Formula & Symmetry & Functional & Volume [Å³ per atom] \\
\hline
Sc2FeOs3 & P63/mmc & DFT-r2SCAN & 16.1 \\